Simulation summary

Task: estimate the SevenNet-0 (machine-learned potential) result for MgSiN2 in #160 (+3% equibiaxial strain in (0001)).
Answer: lowest zone-centre optic mode frequency (negative when imaginary) 213.2 1/cm

Q: What does PET-OMAD-S (machine-learned potential) give for Ni2Al in #164 (+2% equibiaxial strain in (11-20))?
A: The volume per atom is 11.5 Å³ per atom.

Task: estimate the PW91 result for Ge2SSe in #9 (remark: doubtful: it includes the strain energy of another functional's geometry).
Answer: configurational energy (Pmn21 ordering taken as zero) -1.243 meV atom⁻¹

Task: estimate the LAK result for NaCuVO4 in #63.
Answer: net magnetization 0.14 μ_B/atom